PuRbGeS4 [P-1] by r²SCAN+rVV10 → conduction-band effective mass 13.00 mₑ